Computed values

Task: estimate the DFT-PBEsol result for rhombohedral ordered In<sub>0.25</sub>Ga<sub>0.25</sub>Al<sub>0.5</sub>P [R3m] (ε<sub>biax</sub> = -2% in the (0001) plane) (remark: without LO-TO splitting).
Answer: top optical phonon 466 cm⁻¹

Task: estimate the PET-OMAD-S (machine-learned potential) result for monoclinic ordered Al<sub>0.6</sub>In<sub>0.4</sub>P<sub>0.6</sub>Sb<sub>0.4</sub> [Cm].
Answer: lowest optical phonon at the zone centre (negative if imaginary) 55.21 cm⁻¹

Q: What does DFT-PBE give for hexagonal Zr<sub>3</sub>RhCo<sub>2</sub>Tl<sub>3</sub> [P-62c]?
A: The largest spin moment on one atom is 0.000 μB.

Q: What does PBE+U give for orthorhombic Pb<sub>3</sub>ZrTi<sub>2</sub>O<sub>9</sub> [Cmm2] (+2.25% shear, axes [010] and [100]) (remark: doubtful)?
A: The hole mass (harmonic mean over directions) is 0.603 m_e.